Computed values

[r2SCAN] monoclinic Mn2RhSe4 [Cm, monoclinic]: ΔEf = -0.69 eV/atom
[r2SCAN] trigonal SrYPt2P2 [P-3m1, trigonal]: plasma energy ħω_p = 4.05 eV, root mean square (RMS) electron velocity on the Fermi surface = 8.52 ×10⁵ m/s, ρ·λ = 26.0 ×10⁻¹⁶ Ω m², minimum plasma frequency = 0.57 eV, ħω_p (max) = 4.94 eV, figure of merit ρλ along the optimal transport axis = 17.4 ×10⁻¹⁶ Ω m²